m-HfO2, Ti_Hf–N_i pair, total spin moment of 0 μB in the +1 charge state and 1 μB in the 0 charge state, with a metastable structure in the 0 charge state by DD-r²SCAN (remark: one charge is never the lowest (negative U); such values missed their lab check) -> vertical emission energy for radiative capture of an electron by the defect in charge state +1 1.70 eV, E_opt (vertical), electron photoionization to the conduction band from charge 0 3.68 eV